{"compound": "H", "space_group": "I4/mmm, No. 139", "system": "2 GPa", "method": "rVV10", "remark": "doubtful: two programs disagree under rVV10", "cell volume per atom [Å^3/atom]": 7}
{"compound": "Ti6Al2InN3", "space_group": "C2/m, No. 12", "method": "DFT (PBEsol)", "cell volume per atom [Å^3/atom]": 13}
{"compound": "SnCl3", "space_group": "R-3, No. 148", "method": "r²SCAN+D3(BJ)", "cell volume per atom [Å^3/atom]": 34}
{"compound": "MgMnCr4Se8", "space_group": "F-43m", "method": "MACE-MPA-0 (machine-learned potential)", "cell volume per atom [Å^3/atom]": 22}